Simulation summary

Q: What does rev-vdW-DF2 give for cyclo[C(C(C)(CH3))CCHC(CH3)(O)CHCH](ads) + O(ads) → cyclo[C(C(C)(CH2))CCHC(CH3)(O)CHCH](ads) + OH(ads) on Ru(10-11) (remark: this method missed its lab check)?
A: The activation energy relative to the separately adsorbed reactants is 1.43 eV.

Q: What does rev-vdW-DF2 give for the reaction CH3* + O* → CH2* + OH* on the Mo(321) surface (remark: this method missed its lab check)?
A: The activation energy relative to the separately adsorbed reactants is 1.42 eV.